Computed values

Q: What does rev-vdW-DF2 give for Sr2Ca4TeSeS4 [C2] (remark: doubtful: it includes the strain energy of another functional's geometry)?
A: The energy of mixing ΔE_mix (reference states: Sr2Ca4TeSe5 and Sr2Ca4TeS5, both in space group C2) is 3.909 meV per atom.